First-principles data

[PBE0-D3(BJ)/SMD//B3LYP-D4] the aqueous cleavage of the Si-N bond of Si(NH2)3-NHSiH3 (a cluster model of silicon nitride) by H3PO4 with H3O⁺, 3 further explicit waters, etchant at 1 mol/L, its parts already together, associative path (remark: this method missed its lab check): Gibbs free energy of the reactant complex relative to the separated reactants at 25 °C = -48.1 kJ/mol, Gibbs free energy of the first transition state (Si-O bond formation) relative to the separated reactants at 25 °C = -26.5 kJ/mol, TS3 free energy referenced to the free reactants (Si-O bond making, 25 °C) = -73.6 kJ/mol
[r2SCAN ΔSCF on r2SCAN+rVV10 geometries] hydroxylated α-Al2O3(0001), with 15.3 bridging OH per nm², N atom (in a molecule with no bond to the surface; bonded to 2 C) of intact adsorbed 1,2,4-triazole, coverage 0.73 per nm² (remark: not checked against measurements): core-level N 1s binding-energy shift (relative to N bonded to 2 C in gaseous triazole) = -1.37 eV, initial-state part of the N 1s shift (relative to N bonded to 2 C in gaseous triazole) = -0.50 eV, final-state (screening) part of the N 1s shift (relative to N bonded to 2 C in gaseous triazole) = -0.87 eV